Computed values

At the HISS level, a neutral Nb antisite on the Co site (NbCo) in NbCo$_4$Ni intermetallic in F$\bar{4}$3m (supercell of 24 atoms) shows a N(E) within ~0.4 eV of E$_F$ of 0.316 states/eV per atom, a spin polarization near the Fermi level of -16.26 %, a net magnetic moment of the simulation cell (spin only) of 22.68 μB and a highest spin magnetic moment among all atomic sites of 1.958 μB.